{"compound": "Li6La2Ag7Au", "space_group": "Pm", "method": "GGA-PBEsol", "mean nearest-neighbour (NN) distance of silver for a coordination number of 10 [Å]": 2.870, "mean nearest-neighbour (NN) distance of gold for a coordination number of 10 [Å]": 2.906}
{"compound": "Ti6Ag5Au3", "space_group": "Amm2", "method": "GGA-PBEsol", "mean nearest-neighbour (NN) distance of silver for a coordination number of 10 [Å]": 2.822}